Task: estimate the rev-vdW-DF2 result for CN(ads) on Ru(0001) (1.02 nm² cell).
Answer: eΦ at an adsorbate coverage of 1.0 per nm² 5.48 eV, average QTAIM (Bader) charge per adsorbate at 1.0 nm⁻² -0.77 e, eΦ at an adsorbate coverage of 2.0 per nm² 5.67 eV, average QTAIM (Bader) charge per adsorbate at 2.0 nm⁻² -0.75 e, eΦ at an adsorbate coverage of 3.9 per nm² 6.03 eV and average QTAIM (Bader) charge per adsorbate at 3.9 nm⁻² -0.72 e

Task: estimate the r2SCAN+rVV10 result for pseudomorphic Mg on bare TiN(111), ending in Ti (1 monolayer) (remark: the slab's magnetism may be an artefact).
Answer: work function, φ 4.27 eV, minimum interatomic distance between the first monolayer and substrate Ti 3.03 angstrom and magnitude of the Hirshfeld spin population N↑ − N↓ per atom in the top layer 0.00 μB

Task: estimate the RPBE on rescaled r2SCAN geometries result for a freestanding (100) thin film (t = 0.72 nm) of cubic copper (Fm-3m) (4 atomic layers, with 7.8 O atoms/nm² adsorbed in an ordered layer on the top face) (remark: this method missed its lab check on elements' work functions).
Answer: work function Φ averaged over both faces 4.57 eV

Q: What does PBEsol on rescaled r2SCAN geometries give for a freestanding (100) thin film (t = 0.76 nm) of cubic elemental rhodium (Fm-3m) (4 atomic layers, with 6.9 H atoms/nm² adsorbed in an ordered layer on the top face) (remark: this method missed its lab check on elements' work functions)?
A: The work function Φ averaged over both faces is 5.38 eV.

Q: What does r2SCAN+rVV10 give for an inhibitor layer of methanethiol (bound by MeSH → CH3S* + ½ H2) on bare W(110) (1.48 nm² cell, 0.7 molecules per nm²) (remark: its electronic state is in doubt)?
A: The work function φ is 4.38 eV.

Q: What does r2SCAN+rVV10 give for V on Pd(100) in pseudomorphic registry (1 monolayer) (remark: the slab's magnetism may be an artefact)?
A: The work function, φ is 4.17 eV, the minimum interatomic distance between the first monolayer and substrate Pd is 2.61 angstrom, the average Bader charge of the first-layer atoms is 0.65 e, the magnitude of the Hirshfeld spin population N↑ − N↓ per atom in the top layer is 3.00 μB and the top-layer d-band centroid relative to the Fermi energy is 0.58 eV.

Q: What does r2SCAN+rVV10 give for one Ir atom on free-standing graphene with a single C vacancy under 4% biaxial tensile strain (where it lands, in a periodic sheet of 71 atoms)?
A: The adatom-side work function is 4.36 eV.

Task: estimate the RPBE on rescaled r2SCAN geometries result for a freestanding (0001) thin film (t = 0.8 nm) of hexagonal molybdenum monophosphide (P-6m2) (5 atomic layers, both faces Mo-terminated, with 5.5 F atoms/nm² adsorbed in an ordered layer on the top face) (remark: this method missed its lab check on elements' work functions).
Answer: work function Φ averaged over both faces 4.20 eV

Q: What does r2SCAN+rVV10 give for Os on Fe(100) in pseudomorphic registry (1 monolayer)?
A: The work function, φ is 5.05 eV, the minimum interatomic distance between the first monolayer and substrate Fe is 2.47 angstrom, the average Bader charge of the first-layer atoms is -0.38 e, the magnitude of the Hirshfeld spin population N↑ − N↓ per atom in the top layer is 0.31 μB and the top-layer d-band centroid relative to the Fermi energy is -1.49 eV.

Task: estimate the r2SCAN+rVV10 result for Hf on Mo(100) in pseudomorphic registry (3 monolayers) (remark: the slab's magnetism may be an artefact).
Answer: work function, φ 4.25 eV, minimum interatomic distance between the first monolayer and substrate Mo 2.86 angstrom, magnitude of the Hirshfeld spin population N↑ − N↓ per atom in the top layer 0.60 μB and top-layer d-band centroid relative to the Fermi energy 1.75 eV

Task: estimate the rev-vdW-DF2 result for CN adlayer on Si-terminated CoSi2(111) (1.12 nm² cell) (remark: at best metastable in rev-vdW-DF2).
Answer: eΦ at an adsorbate coverage of 9.9 per nm² 7.76 eV and average QTAIM (Bader) charge per adsorbate at 9.9 nm⁻² -0.81 e

Q: What does r²SCAN give for a freestanding (110) thin film (t = 0.61 nm) of cubic nickel monoaluminide (Pm-3m) (3 atomic layers, with 8.6 O atoms/nm² adsorbed in an ordered layer on the top face) (remark: this method missed its lab check on elements' work functions)?
A: The work function Φ averaged over both faces is 5.28 eV.

Task: estimate the rev-vdW-DF2 result for atomic Cl adsorbed on Si-terminated RhSi(011) (MnP structure type, axes b < a < c) (1.58 nm² cell) (remark: the surface itself rearranges; at best metastable in rev-vdW-DF2; may be far too high, as forms that rebuild the surface were set aside).
Answer: eΦ at an adsorbate coverage of 10.7 per nm² 5.93 eV, average QTAIM (Bader) charge per adsorbate at 10.7 nm⁻² -0.56 e, eΦ at an adsorbate coverage of 11.4 per nm² 5.95 eV and average QTAIM (Bader) charge per adsorbate at 11.4 nm⁻² -0.54 e

Task: estimate the r2SCAN+rVV10 result for Al on Ir(111) in pseudomorphic registry (3 monolayers).
Answer: work function, φ 4.07 eV, minimum interatomic distance between the first monolayer and substrate Ir 2.55 angstrom, average Bader charge of the first-layer atoms 1.37 e and magnitude of the Hirshfeld spin population N↑ − N↓ per atom in the top layer 0.00 μB

Task: estimate the rev-vdW-DF2 result for the SiF adlayer on the Si/Ti-terminated C54-TiSi2(131) surface (a < b < c) (1.11 nm² cell).
Answer: eΦ at an adsorbate coverage of 9.0 per nm² 6.50 eV, average QTAIM (Bader) charge per adsorbate at 9.0 nm⁻² -0.15 e, eΦ at an adsorbate coverage of 10.9 per nm² 6.62 eV, average QTAIM (Bader) charge per adsorbate at 10.9 nm⁻² -0.13 e, eΦ at an adsorbate coverage of 12.7 per nm² 6.58 eV and average QTAIM (Bader) charge per adsorbate at 12.7 nm⁻² -0.11 e

Q: What does rev-vdW-DF2 give for an adlayer of CO on Ni/Si-terminated NiSi(010) (axes b < a < c) (1.16 nm² cell)?
A: The eΦ at an adsorbate coverage of 12.1 per nm² is 6.00 eV, the average QTAIM (Bader) charge per adsorbate at 12.1 nm⁻² is -0.41 e, the eΦ at an adsorbate coverage of 13.9 per nm² is 6.37 eV and the average QTAIM (Bader) charge per adsorbate at 13.9 nm⁻² is -0.43 e.

Task: estimate the r2SCAN+rVV10 result for a coherently strained Re film on a WS2 monolayer (2 monolayers).
Answer: work function, φ 4.86 eV, minimum interatomic distance between the first monolayer and substrate S 2.44 angstrom, average Bader charge of the first-layer atoms 0.20 e, magnitude of the Hirshfeld spin population N↑ − N↓ per atom in the top layer 0.00 μB and top-layer d-band centroid relative to the Fermi energy -1.29 eV

Q: What does rev-vdW-DF2 give for atomic P adlayer on Si-terminated tetragonal MoSi2(112) (1.24 nm² cell)?
A: The eΦ at an adsorbate coverage of 0.8 per nm² is 4.62 eV, the average QTAIM (Bader) charge per adsorbate at 0.8 nm⁻² is -1.05 e, the eΦ at an adsorbate coverage of 2.4 per nm² is 4.78 eV, the average QTAIM (Bader) charge per adsorbate at 2.4 nm⁻² is -1.04 e, the eΦ at an adsorbate coverage of 4.8 per nm² is 4.82 eV and the average QTAIM (Bader) charge per adsorbate at 4.8 nm⁻² is -0.89 e.

Q: What does PBEsol on rescaled r2SCAN geometries give for a free-standing 0.5 nm thick (100) film of TaP (I41md) (3 atomic layers) (remark: this method missed its lab check on elements' work functions)?
A: The electron work function is 4.73 eV.

Q: What does r2SCAN+rVV10 give for Ni on Pt(100) in pseudomorphic registry (2 monolayers) (remark: the program warned about an electronic state)?
A: The work function, φ is 4.66 eV, the minimum interatomic distance between the first monolayer and substrate Pt is 2.61 angstrom, the average Bader charge of the first-layer atoms is 0.21 e, the magnitude of the Hirshfeld spin population N↑ − N↓ per atom in the top layer is 0.91 μB and the top-layer d-band centroid relative to the Fermi energy is -1.55 eV.

Q: What does rev-vdW-DF2//r2SCAN+rVV10 give for H-covered Al(110) at a coverage of 17.8 H atoms/nm², starting from the clean surface (0.90 nm² cell) (remark: a rebuilt layer, which a real surface needn't reach; r2SCAN+rVV10 missed its lab check on level shifts)?
A: The E_vac − EF is 4.18 eV and the ΔΦ relative to the unmodified surface is -0.08 eV.

Q: What does rev-vdW-DF2 give for an adlayer of CO on Si-terminated Mo5Si3(110) (1.01 nm² cell)?
A: The eΦ at an adsorbate coverage of 6.0 per nm² is 5.82 eV, the average QTAIM (Bader) charge per adsorbate at 6.0 nm⁻² is -0.44 e, the eΦ at an adsorbate coverage of 8.0 per nm² is 6.11 eV, the average QTAIM (Bader) charge per adsorbate at 8.0 nm⁻² is -0.48 e, the eΦ at an adsorbate coverage of 9.9 per nm² is 6.26 eV and the average QTAIM (Bader) charge per adsorbate at 9.9 nm⁻² is -0.52 e.

Q: What does rev-vdW-DF2 give for surface-bound AlCl on the mixed Al/Sc-terminated (111) plane of Al3Sc (1.16 nm² cell)?
A: The eΦ at an adsorbate coverage of 0.9 per nm² is 4.93 eV, the average QTAIM (Bader) charge per adsorbate at 0.9 nm⁻² is -0.18 e, the eΦ at an adsorbate coverage of 5.2 per nm² is 4.99 eV, the average QTAIM (Bader) charge per adsorbate at 5.2 nm⁻² is -0.20 e, the eΦ at an adsorbate coverage of 6.9 per nm² is 4.79 eV and the average QTAIM (Bader) charge per adsorbate at 6.9 nm⁻² is -0.19 e.

Q: What does rev-vdW-DF2 give for C6H6 adlayer on Si-terminated Mo3Si(110) (1.35 nm² cell)?
A: The eΦ at an adsorbate coverage of 3.0 per nm² is 4.21 eV and the average QTAIM (Bader) charge per adsorbate at 3.0 nm⁻² is -0.02 e.

Task: estimate the PBEsol on rescaled r2SCAN geometries result for a freestanding (100) thin film (t = 0.56 nm) of orthorhombic platinum monosilicide (Pnma) (8 atomic layers, both faces Si-terminated and cut 0.96 Å above the next Pt layer) (remark: this method missed its lab check on elements' work functions).
Answer: electron work function 5.14 eV

Task: estimate the r²SCAN result for a freestanding (111) thin film (t = 0.24 nm) of cubic gold (Fm-3m) (1 atomic layer) (remark: this method missed its lab check on elements' work functions).
Answer: electron work function 5.71 eV

Task: estimate the r²SCAN result for a freestanding (112) thin film (t = 1.13 nm) of tetragonal niobium monoarsenide (I41md) (10 atomic layers, unlike faces with the top one Nb-terminated) (remark: this method missed its lab check on elements' work functions; magnetic here, unlike the bulk, perhaps spuriously).
Answer: work function Φ averaged over both faces 4.16 eV

Q: What does rev-vdW-DF2 give for adsorbed Ti atoms on γ-TiAl(110) with Al termination (1.37 nm² cell) (remark: lies above a mixture of thinner and denser layers in rev-vdW-DF2)?
A: The eΦ at an adsorbate coverage of 4.4 per nm² is 3.67 eV, the average QTAIM (Bader) charge per adsorbate at 4.4 nm⁻² is 0.42 e, the eΦ at an adsorbate coverage of 11.7 per nm² is 3.62 eV, the average QTAIM (Bader) charge per adsorbate at 11.7 nm⁻² is 0.26 e, the eΦ at an adsorbate coverage of 13.1 per nm² is 3.69 eV and the eΦ at an adsorbate coverage of 16.1 per nm² is 3.56 eV.

Task: estimate the rev-vdW-DF2 result for surface-bound SiF on the mixed Co/Si-terminated (100) plane of CoSi (1.17 nm² cell).
Answer: eΦ at an adsorbate coverage of 11.9 per nm² 6.66 eV, average QTAIM (Bader) charge per adsorbate at 11.9 nm⁻² 0.15 e, eΦ at an adsorbate coverage of 12.8 per nm² 6.70 eV, average QTAIM (Bader) charge per adsorbate at 12.8 nm⁻² 0.14 e, eΦ at an adsorbate coverage of 15.4 per nm² 6.84 eV and average QTAIM (Bader) charge per adsorbate at 15.4 nm⁻² 0.12 e

Task: estimate the rev-vdW-DF2 result for atomic Si adlayer on Ir(211) (1.09 nm² cell).
Answer: eΦ at an adsorbate coverage of 7.3 per nm² 5.10 eV, average QTAIM (Bader) charge per adsorbate at 7.3 nm⁻² 0.79 e, eΦ at an adsorbate coverage of 9.1 per nm² 5.11 eV, average QTAIM (Bader) charge per adsorbate at 9.1 nm⁻² 0.74 e, eΦ at an adsorbate coverage of 11.0 per nm² 5.05 eV and average QTAIM (Bader) charge per adsorbate at 11.0 nm⁻² 0.71 e

Task: estimate the rev-vdW-DF2 result for SiCl(ads) on Mo(110) (1.12 nm² cell).
Answer: eΦ at an adsorbate coverage of 3.6 per nm² 5.65 eV, average QTAIM (Bader) charge per adsorbate at 3.6 nm⁻² -0.32 e, eΦ at an adsorbate coverage of 5.3 per nm² 5.47 eV, average QTAIM (Bader) charge per adsorbate at 5.3 nm⁻² -0.23 e, eΦ at an adsorbate coverage of 7.1 per nm² 5.35 eV and average QTAIM (Bader) charge per adsorbate at 7.1 nm⁻² -0.20 e

Task: estimate the r2SCAN+rVV10 result for pseudomorphic W on Pd(110) (3 monolayers) (remark: the program warned about an electronic state; the slab's magnetism may be an artefact).
Answer: work function, φ 4.45 eV, minimum interatomic distance between the first monolayer and substrate Pd 2.68 angstrom, average Bader charge of the first-layer atoms 0.56 e, magnitude of the Hirshfeld spin population N↑ − N↓ per atom in the top layer 0.23 μB and top-layer d-band centroid relative to the Fermi energy 0.10 eV